First-principles data

At the rev-vdW-DF2 level, CHCCHCHCCH* dissociation to CHCCHCHCC* + H* at the (10-11) surface of ruthenium (remark: this method missed its lab check) shows a reaction barrier measured from the adsorbed reactant of 0.59 eV and a transition-state energy referenced to the vapor-phase reactant of -6.25 eV.